compound, method, remark, result
homogeneous gas-phase protolytic reaction between ScHBr2 and H2 producing ScH2Br and HBr, collision-limit rate theory on CCSD(T)//ωB97X-D3(BJ), "the same calculation in ωB97M-V missed its lab check on rates; no saddle was found, and the real rate may be far lower", base-10 logarithm of an upper limit to the limiting high-pressure rate constant k_∞ in cm³ molecule⁻¹ s⁻¹ at 100 °C -39.3; base-10 logarithm of an upper limit to the limiting high-pressure rate constant k_∞ in cm³ molecule⁻¹ s⁻¹ at 200 °C -32.6; base-10 logarithm of an upper limit to the limiting high-pressure rate constant k_∞ in cm³ molecule⁻¹ s⁻¹ at 300 °C -28.3; base-10 logarithm of an upper limit to the limiting high-pressure rate constant k_∞ in cm³ molecule⁻¹ s⁻¹ at 400 °C -25.3
homogeneous gas-phase protolytic reaction between In(CH3O)F2 and CH3OH producing In(CH3O)2F and HF, collision-limit rate theory on ωB97M-V//ωB97X-D3(BJ), "this method missed its lab check on rates; no saddle was found, and the real rate may be far lower", base-10 logarithm of an upper limit to the limiting high-pressure rate constant k_∞ in cm³ molecule⁻¹ s⁻¹ at 100 °C -14.6; base-10 logarithm of an upper limit to the limiting high-pressure rate constant k_∞ in cm³ molecule⁻¹ s⁻¹ at 200 °C -13.7; base-10 logarithm of an upper limit to the limiting high-pressure rate constant k_∞ in cm³ molecule⁻¹ s⁻¹ at 300 °C -13.2; base-10 logarithm of an upper limit to the limiting high-pressure rate constant k_∞ in cm³ molecule⁻¹ s⁻¹ at 400 °C -12.8
the gas-phase ligand exchange WBr5 + AlI3 → WBr4I + AlBrI2, collision-limit rate theory on r2SCAN-D4//ωB97X-D3(BJ), "not checked against measurements; no saddle was found, and the real rate may be far lower; strong spin-orbit coupling is left out", base-10 logarithm of an upper limit to the limiting high-pressure rate constant k_∞ in cm³ molecule⁻¹ s⁻¹ at 100 °C -9.9; base-10 logarithm of an upper limit to the limiting high-pressure rate constant k_∞ in cm³ molecule⁻¹ s⁻¹ at 200 °C -9.8; base-10 logarithm of an upper limit to the limiting high-pressure rate constant k_∞ in cm³ molecule⁻¹ s⁻¹ at 300 °C -9.8; base-10 logarithm of an upper limit to the limiting high-pressure rate constant k_∞ in cm³ molecule⁻¹ s⁻¹ at 400 °C -9.7
the gas-phase abstraction MoHCp(CO)3 + NH2 → MoCp(CO)3 + NH3, collision theory for hard spheres 5 Å across, "not checked against measurements; no saddle was found, and the real rate may be far lower; one step's saddle wasn't found in DFT", base-10 logarithm of an upper limit to the limiting high-pressure rate constant k_∞ in cm³ molecule⁻¹ s⁻¹ at 100 °C -9.2; base-10 logarithm of an upper limit to the limiting high-pressure rate constant k_∞ in cm³ molecule⁻¹ s⁻¹ at 200 °C -9.2; base-10 logarithm of an upper limit to the limiting high-pressure rate constant k_∞ in cm³ molecule⁻¹ s⁻¹ at 300 °C -9.2; base-10 logarithm of an upper limit to the limiting high-pressure rate constant k_∞ in cm³ molecule⁻¹ s⁻¹ at 400 °C -9.1
gas-phase ligand exchange Ni(CH2CHCH2)Cp + Al(N(CH3)2)3 → Ni(N(CH3)2)Cp + Al(CH2CHCH2)(N(CH3)2)2, collision-limit rate theory on ωB97M-V//ωB97X-D3(BJ), "not checked against measurements; no saddle was found, and the real rate may be far lower; one step's saddle wasn't found in DFT; needs a change of spin, so may be far slower", "common logarithm of an upper bound on the second-order rate constant in cm³/molecule/s (100 °C, singlet reaction path, infinite-pressure limit) -23.0; common logarithm of an upper bound on the second-order rate constant in cm³/molecule/s (200 °C, singlet reaction path, infinite-pressure limit) -19.6; common logarithm of an upper bound on the second-order rate constant in cm³/molecule/s (300 °C, singlet reaction path, infinite-pressure limit) -17.4; common logarithm of an upper bound on the second-order rate constant in cm³/molecule/s (400 °C, singlet reaction path, infinite-pressure limit) -15.9"
vapor-phase ligand metathesis of Hf(C2H5)F3 with Zn(C2H5)2 giving Hf(C2H5)2F2 and Zn(C2H5)F, collision-limit rate theory on ωB97M-V//ωB97X-D3(BJ), "not checked against measurements; no saddle was found, and the real rate may be far lower", base-10 logarithm of an upper limit to the limiting high-pressure rate constant k_∞ in cm³ molecule⁻¹ s⁻¹ at 100 °C -25.4; base-10 logarithm of an upper limit to the limiting high-pressure rate constant k_∞ in cm³ molecule⁻¹ s⁻¹ at 200 °C -22.0; base-10 logarithm of an upper limit to the limiting high-pressure rate constant k_∞ in cm³ molecule⁻¹ s⁻¹ at 300 °C -19.8; base-10 logarithm of an upper limit to the limiting high-pressure rate constant k_∞ in cm³ molecule⁻¹ s⁻¹ at 400 °C -18.2